formula; system; method; shortest Si–O bond length [Å]; Si-O bond length (max) [Å]
alpha-quartz SiO2(0001) bearing 9.7 geminal silanol groups per square nanometer; "surface Si atom (bonded to 4 O; 1.0 Å below the surface's top heavy atom; one of 7 alike)"; r²SCAN+rVV10; 1.62; 1.64